DFT results

r2SCAN + a Boltzmann size-effect model predicts that Heusler AlAu₂Sc (monocrystalline with (110) top facet, current flow along [1-10], zero surface specularity) (remark: not checked against measurements; its bulk resistivity comes from a calculation that missed its lab check; the phonons aren't converged; the lattice has imaginary phonons at 295 K in one or more functionals) has a square-wire resistivity at 295 K (5 nm wide) of 65.1 μΩ cm, a square-wire resistivity at 295 K (10 nm wide) of 52.9 μΩ cm and a square-wire resistivity at 295 K (20 nm wide) of 47.3 μΩ cm.
RPBE + a Boltzmann size-effect model gives C49 zirconium disilicide (monocrystalline, zero surface specularity, mean over crystallographic orientations) (remark: not checked against measurements; its bulk resistivity comes from a calculation that missed its lab check) a square-wire resistivity at 295 K (5 nm wide) of 78.8 μΩ cm, a square-wire resistivity at 295 K (10 nm wide) of 50.3 μΩ cm, a square-wire resistivity at 295 K (20 nm wide) of 35.7 μΩ cm and a square-wire resistivity at 295 K (50 nm wide) of 27.1 μΩ cm.
r2SCAN with spin–orbit coupling + a Boltzmann size-effect model gives B2 ruthenium monosilicide (monocrystalline, zero surface specularity, mean over crystallographic orientations) (remark: not checked against measurements; its bulk resistivity comes from a calculation that missed its lab check) a square-wire resistivity at 295 K (5 nm wide) of 39.6 μΩ cm, a square-wire resistivity at 295 K (10 nm wide) of 22.5 μΩ cm, a square-wire resistivity at 295 K (20 nm wide) of 13.6 μΩ cm and a square-wire resistivity at 295 K (50 nm wide) of 8.16 μΩ cm.
r2SCAN + a Boltzmann size-effect model predicts that Mo2CoB2 (space group Immm) (averaged over orientations, single crystal with fully diffuse surfaces) (remark: not checked against measurements; its bulk resistivity comes from a calculation that missed its lab check) has a square-wire resistivity at 295 K (5 nm wide) of 42.5 μΩ cm, a square-wire resistivity at 295 K (10 nm wide) of 31.4 μΩ cm, a square-wire resistivity at 295 K (20 nm wide) of 26.0 μΩ cm and a square-wire resistivity at 295 K (50 nm wide) of 22.9 μΩ cm.
PBEsol + a Boltzmann size-effect model predicts that AlB2-type niobium diboride (space group No. 191) (monocrystalline, zero surface specularity, mean over crystallographic orientations) (remark: not checked against measurements; its bulk resistivity comes from a calculation that missed its lab check) has a square-wire resistivity at 295 K (5 nm wide) of 20.2 μΩ cm, a square-wire resistivity at 295 K (10 nm wide) of 14.2 μΩ cm, a square-wire resistivity at 295 K (20 nm wide) of 11.1 μΩ cm and a square-wire resistivity at 295 K (50 nm wide) of 9.40 μΩ cm.
r2SCAN + a Boltzmann size-effect model gives tetragonal Ni₂Si₂Y (space group No. 139) (monocrystalline with (111) top facet, current flow along [1-10], zero surface specularity) (remark: not checked against measurements; its bulk resistivity comes from a calculation that missed its lab check) a square-wire resistivity at 295 K (5 nm wide) of 42.2 μΩ cm, a square-wire resistivity at 295 K (10 nm wide) of 32.0 μΩ cm and a square-wire resistivity at 295 K (20 nm wide) of 26.5 μΩ cm.
r2SCAN + a Boltzmann size-effect model predicts that LiCu2Si (space group Fm-3m) ((111) top surface, current in that plane and perpendicular to [10-1], single crystal with fully diffuse surfaces) (remark: not checked against measurements; its bulk resistivity comes from a calculation that missed its lab check) has a square-wire resistivity at 295 K (5 nm wide) of 23.0 μΩ cm, a square-wire resistivity at 295 K (10 nm wide) of 14.1 μΩ cm and a square-wire resistivity at 295 K (20 nm wide) of 9.61 μΩ cm.
RPBE + a Boltzmann size-effect model predicts that fluorite-type Ga₂Pt (space group No. 225) (monocrystalline, zero surface specularity, mean over crystallographic orientations) (remark: not checked against measurements; its bulk resistivity comes from a calculation that missed its lab check) has a square-wire resistivity at 295 K (5 nm wide) of 29.9 μΩ cm, a square-wire resistivity at 295 K (10 nm wide) of 21.5 μΩ cm, a square-wire resistivity at 295 K (20 nm wide) of 17.4 μΩ cm and a square-wire resistivity at 295 K (50 nm wide) of 15.1 μΩ cm.
r2SCAN + a Boltzmann size-effect model predicts that Heusler AlNbRu₂ (J ⟂ [110] within the (001) surface plane, single crystal, Fuchs-Sondheimer-type diffuse surfaces with p = 0) (remark: not checked against measurements; its bulk resistivity comes from a calculation that missed its lab check; it has a gap in HSE06, so may be no metal) has a square-wire resistivity at 295 K (5 nm wide) of 524 μΩ cm, a square-wire resistivity at 295 K (10 nm wide) of 289 μΩ cm and a square-wire resistivity at 295 K (20 nm wide) of 170 μΩ cm.
PBEsol + a Boltzmann size-effect model gives cubic Laves phase Al₂La (monocrystalline, zero surface specularity, mean over crystallographic orientations) (remark: not checked against measurements; its bulk resistivity comes from a calculation that missed its lab check) a square-wire resistivity at 295 K (5 nm wide) of 80.7 μΩ cm, a square-wire resistivity at 295 K (10 nm wide) of 64.8 μΩ cm, a square-wire resistivity at 295 K (20 nm wide) of 57.1 μΩ cm and a square-wire resistivity at 295 K (50 nm wide) of 52.7 μΩ cm.
r2SCAN + a Boltzmann size-effect model predicts that Heusler Ni2HfAl (space group Fm-3m) ((111) top surface, current in that plane and perpendicular to [10-1], single crystal with fully diffuse surfaces) (remark: not checked against measurements; its bulk resistivity comes from a calculation that missed its lab check) has a square-wire resistivity at 295 K (5 nm wide) of 59.8 μΩ cm, a square-wire resistivity at 295 K (10 nm wide) of 48.6 μΩ cm and a square-wire resistivity at 295 K (20 nm wide) of 43.3 μΩ cm.
r2SCAN + a Boltzmann size-effect model gives CsCl-type BeCu (monocrystalline with (111) top facet, current flow along [10-1], zero surface specularity) (remark: not checked against measurements; its bulk resistivity comes from a calculation that missed its lab check) a square-wire resistivity at 295 K (5 nm wide) of 17.8 μΩ cm, a square-wire resistivity at 295 K (10 nm wide) of 10.7 μΩ cm and a square-wire resistivity at 295 K (20 nm wide) of 7.12 μΩ cm.
r2SCAN + a Boltzmann size-effect model gives orthorhombic Ni₃Sn (space group No. 59) (top-surface normal (100), J ∥ [001], single crystal, p = 0, b > a setting) (remark: not checked against measurements; its bulk resistivity comes from a calculation that missed its lab check) a square-wire resistivity at 295 K (5 nm wide) of 28.8 μΩ cm, a square-wire resistivity at 295 K (10 nm wide) of 17.8 μΩ cm and a square-wire resistivity at 295 K (20 nm wide) of 12.3 μΩ cm.
r2SCAN with spin–orbit coupling + a Boltzmann size-effect model predicts that tetragonal BeTa₂ (space group No. 140) (monocrystalline, zero surface specularity, mean over crystallographic orientations) (remark: not checked against measurements; its bulk resistivity comes from a calculation that missed its lab check) has a square-wire resistivity at 295 K (5 nm wide) of 59.7 μΩ cm, a square-wire resistivity at 295 K (10 nm wide) of 46.7 μΩ cm, a square-wire resistivity at 295 K (20 nm wide) of 40.4 μΩ cm and a square-wire resistivity at 295 K (50 nm wide) of 36.9 μΩ cm.
r2SCAN + a Boltzmann size-effect model predicts that AuCu3-type YIn3 (space group Pm-3m) ((001) top surface, current along [100], single crystal with fully diffuse surfaces) (remark: not checked against measurements; its bulk resistivity comes from a calculation that missed its lab check) has a square-wire resistivity at 295 K (5 nm wide) of 37.1 μΩ cm, a square-wire resistivity at 295 K (10 nm wide) of 25.2 μΩ cm and a square-wire resistivity at 295 K (20 nm wide) of 19.0 μΩ cm.
r2SCAN with spin–orbit coupling + a Boltzmann size-effect model predicts that rock-salt LuS (space group Fm-3m) (averaged over orientations, single crystal with fully diffuse surfaces) (remark: not checked against measurements; its bulk resistivity comes from a calculation that missed its lab check; the phonons aren't converged) has a square-wire resistivity at 295 K (5 nm wide) of 46.1 μΩ cm, a square-wire resistivity at 295 K (10 nm wide) of 36.3 μΩ cm, a square-wire resistivity at 295 K (20 nm wide) of 31.8 μΩ cm and a square-wire resistivity at 295 K (50 nm wide) of 29.3 μΩ cm.
RPBE + a Boltzmann size-effect model gives trigonal In₃Ni₂ (space group No. 164) (monocrystalline, zero surface specularity, mean over crystallographic orientations) (remark: not checked against measurements; its bulk resistivity comes from a calculation that missed its lab check) a square-wire resistivity at 295 K (5 nm wide) of 41.6 μΩ cm, a square-wire resistivity at 295 K (10 nm wide) of 25.6 μΩ cm, a square-wire resistivity at 295 K (20 nm wide) of 17.5 μΩ cm and a square-wire resistivity at 295 K (50 nm wide) of 12.6 μΩ cm.
RPBE + a Boltzmann size-effect model gives tetragonal Co₂Si₂Y (space group No. 139) (monocrystalline, zero surface specularity, mean over crystallographic orientations) (remark: not checked against measurements; its bulk resistivity comes from a calculation that missed its lab check) a square-wire resistivity at 295 K (5 nm wide) of 46.2 μΩ cm, a square-wire resistivity at 295 K (10 nm wide) of 31.0 μΩ cm, a square-wire resistivity at 295 K (20 nm wide) of 23.2 μΩ cm and a square-wire resistivity at 295 K (50 nm wide) of 18.7 μΩ cm.
RPBE + a Boltzmann size-effect model gives orthorhombic dinickel silicide (space group No. 62) (monocrystalline, zero surface specularity, mean over crystallographic orientations) (remark: not checked against measurements; its bulk resistivity comes from a calculation that missed its lab check) a square-wire resistivity at 295 K (5 nm wide) of 46.2 μΩ cm, a square-wire resistivity at 295 K (10 nm wide) of 33.4 μΩ cm, a square-wire resistivity at 295 K (20 nm wide) of 27.0 μΩ cm and a square-wire resistivity at 295 K (50 nm wide) of 23.3 μΩ cm.
r2SCAN with spin–orbit coupling + a Boltzmann size-effect model predicts that hexagonal Al₅W (space group No. 182) (monocrystalline, zero surface specularity, mean over crystallographic orientations) (remark: not checked against measurements; its bulk resistivity comes from a calculation that missed its lab check) has a square-wire resistivity at 295 K (5 nm wide) of 60.6 μΩ cm, a square-wire resistivity at 295 K (10 nm wide) of 36.0 μΩ cm, a square-wire resistivity at 295 K (20 nm wide) of 23.4 μΩ cm and a square-wire resistivity at 295 K (50 nm wide) of 15.8 μΩ cm.
r2SCAN + a Boltzmann size-effect model gives rhombohedral Cu₂GaSr (space group No. 166) (monocrystalline with (10-11) top facet, current flow along [-12-10], zero surface specularity) (remark: not checked against measurements; its bulk resistivity comes from a calculation that missed its lab check) a square-wire resistivity at 295 K (5 nm wide) of 25.1 μΩ cm, a square-wire resistivity at 295 K (10 nm wide) of 17.2 μΩ cm and a square-wire resistivity at 295 K (20 nm wide) of 13.4 μΩ cm.
r2SCAN with spin–orbit coupling + a Boltzmann size-effect model gives beta′-AgMg (monocrystalline, zero surface specularity, mean over crystallographic orientations) (remark: not checked against measurements; its bulk resistivity comes from a calculation that missed its lab check) a square-wire resistivity at 295 K (5 nm wide) of 22.1 μΩ cm, a square-wire resistivity at 295 K (10 nm wide) of 12.9 μΩ cm, a square-wire resistivity at 295 K (20 nm wide) of 8.27 μΩ cm and a square-wire resistivity at 295 K (50 nm wide) of 5.45 μΩ cm.
r2SCAN + a Boltzmann size-effect model gives Cu2HfIn (space group Fm-3m) ((110) top surface, current along [1-10], single crystal with fully diffuse surfaces) (remark: not checked against measurements; its bulk resistivity comes from a calculation that missed its lab check) a square-wire resistivity at 295 K (5 nm wide) of 40.5 μΩ cm, a square-wire resistivity at 295 K (10 nm wide) of 25.9 μΩ cm and a square-wire resistivity at 295 K (20 nm wide) of 18.8 μΩ cm.
r2SCAN with spin–orbit coupling + a Boltzmann size-effect model predicts that Ir2P (space group Fm-3m) (averaged over orientations, single crystal with fully diffuse surfaces) (remark: not checked against measurements; its bulk resistivity comes from a calculation that missed its lab check; the lattice has imaginary phonons at 295 K in one or more functionals) has a square-wire resistivity at 295 K (5 nm wide) of 23.3 μΩ cm, a square-wire resistivity at 295 K (10 nm wide) of 14.2 μΩ cm, a square-wire resistivity at 295 K (20 nm wide) of 9.47 μΩ cm and a square-wire resistivity at 295 K (50 nm wide) of 6.64 μΩ cm.